Computed values

SevenNet-0 (machine-learned potential) predicts that Re incorporated on the Nb sublattice (5-fold site) in γ-Nb4N3 (sublattice concentration 1/20) has a substitution energy of 2.69 eV.
DFT-PBEsol gives Na incorporated on the Ti sublattice in L12 TiPd3 (sublattice concentration 1/8) a substitution energy of 1.85 eV.
hybrid DFT (HSE06) gives Si substituting for Ga (next to 2 As and 2 P) in Ga3Al4PAs6 in Cm (1 in 6) (remark: doubtful: it includes the strain energy of another functional's geometry) a substitution energy of 1.82 eV.
rVV10 predicts that B incorporated on the S sublattice in sulphotsumoite (Bi3Te2S) (sublattice concentration 1/6) (remark: doubtful) has a substitution energy of 4.33 eV.